Calculated properties

r2SCAN and r2SCAN+rVV10 gives coccinite (mercury diiodide) an ε_∞ of 5.49, an index of refraction of 2.34, a birefringence magnitude of 0.098, a sub-bandgap reflectance of 0.161, a clamped-ion polarisability of 17.3 Å³ per formula unit and an ω_LO,max of 133 1/cm. Experiment gives it a refractive index of 2.5 (at 589 nm) and a size of the birefringence of 0.293 (tetragonal, at 589 nm).
r2SCAN + SOC predicts that n-type conduction in potassium calcium trifluoride (space group Pnma) has a 300 K Seebeck coefficient when doped to 1e+18 carriers per cubic centimeter of -420 uV/K, a 300 K Seebeck coefficient when doped to 1e+19 carriers per cubic centimeter of -228 uV/K and a 300 K Seebeck coefficient when doped to 1e+20 carriers per cubic centimeter of -76 uV/K.
r²SCAN gives RhIn₇GeO₈ (space group F-43m) a closest Ge–O contact distance of 1.78 Å, a closest In–O contact distance of 2.12 Å and a closest In–Rh contact distance of 2.53 Å.
r²SCAN predicts that strontium orthoplumbate (space group Pbam) (T = 600 K) has a lattice contribution to the thermal conductivity of 3.4 W/(m·K), a phonon thermal conductivity of the isotopically pure crystal of 3.4 W/(m·K), a lattice thermal conductivity at a crystallite size of 100 nm of 2.5 W/(m·K), a phonon thermal diffusivity D_ph of 1.3 mm²/s, an isochoric heat capacity per unit volume of 2.54 MJ/(m³ K) and a heat-capacity-weighted anharmonic linewidth-to-frequency ratio in percent of 5.9.
r²SCAN gives IrLa₆O₁₂ (space group R-3) a La-projected mean phonon frequency of 138 1/cm, an Ir-projected mean phonon frequency of 188 1/cm and an O-projected mean phonon frequency of 365 1/cm.
r²SCAN predicts that SnEuF₇ (space group P2₁) (T = 300 K) has a lattice contribution to the thermal conductivity of 0.93 W/(m·K), a phonon thermal conductivity of the isotopically pure crystal of 0.93 W/(m·K), a lattice thermal conductivity at a crystallite size of 100 nm of 0.91 W/(m·K), a phonon thermal diffusivity D_ph of 0.41 mm²/s, an isochoric heat capacity per unit volume of 2.27 MJ/(m³ K) and a heat-capacity-weighted anharmonic linewidth-to-frequency ratio in percent of 7.2.
r²SCAN predicts that Pt₂Sr₃O₆ (space group C2/c) has a mass-specific isochoric heat capacity at 298 K of 0.299 J/g·K.
r2SCAN+rVV10 predicts that MnBaSe₂ (space group P2₁/c) (T = 300 K) has a heat-carrier mean free path (median) of 25 nm, a median group velocity of heat-carrying phonons of 1.7 km s⁻¹ and a median phonon scattering time for heat-carrying modes of 13 ps.
r2SCAN+U and HSE06 predicts that sodium iron trifluoride (space group Cmcm) has an ω_LO,max of 520 1/cm.
r²SCAN gives rutile zinc(II) fluoride an ω_LO,max of 506 1/cm.
r²SCAN gives Mg₂OS (space group Pmmn) (T = 600 K) a phonon thermal conductivity along the a axis of 3.8 W/(m·K), a phonon thermal conductivity along b of 6.2 W/(m·K) and a κ_L along c of 3.1 W/(m·K).
r2SCAN + SOC gives valence-band holes in SnCdCu₂Te₃Se (space group Cm) (remark: The undoped crystal's own electrons and holes change the coefficient by 10 μV/K or more up to 10¹⁹ per cm³ at 300 K, up to 10²⁰ at 600 K and up to 10²⁰ at 900 K, and the second set's often at heavier doping and lower temperature too. Those values, of which some even have their sign reversed, hang on the gap, and on giving electrons and holes the same relaxation time. r2SCAN usually makes a gap too narrow. HSE06 gives these bands a gap of 0.51 eV) a maximum PF/τ at 300 K with a Seebeck coefficient of at least 100 μV/K in magnitude of 5.0 ×10¹⁰ W/(m K² s) and a maximum PF/τ at 600 K with a Seebeck coefficient of at least 100 μV/K in magnitude of 19 ×10¹⁰ W/(m K² s).
r2SCAN+U and HSE06 predicts that SrFeSnP₃O₁₂ (space group R-3) has a strongest IR peak position of 1041 1/cm, an integrated IR intensity (strongest peak) of 2776 km/mol, a sum of IR intensities of 15708 km/mol and an ω_LO,max of 1244 1/cm.
r²SCAN gives TlCuHfSe3 (space group Cmcm) an electron Fröhlich coupling constant of 1.76, an electron polaron binding energy E_p of 31 meV, a m*_pol (electron) of 0.85 m₀, a Fröhlich coupling constant α for holes of 1.74, a hole-polaron binding energy E_b of 30 meV and a polaron-renormalized hole effective mass of 0.77 m₀.
r²SCAN gives NiCa₂Si₃ (space group Fmmm) an unscreened plasma energy ħω_pl of 3.4 eV, an rms electron speed at E_F of 0.48 ×10⁶ m/s, a total density of states at E_F (spin up + spin down) of 0.38 per eV per atom, a λ_ep of 0.28, an electron-phonon coupling parameter for transport of 0.29 and a median phonon energy weighted by α_tr²F(ω)/ω of 26 meV.
r²SCAN predicts that LaCa₂SbO₆ (space group P2₁/c) has a % change in a per 1% change in cell volume of 0.33, an axial strain ε_b (%) at a volume strain of 1% of 0.27 and a percent expansion of the c axis for 1% volume expansion of 0.38.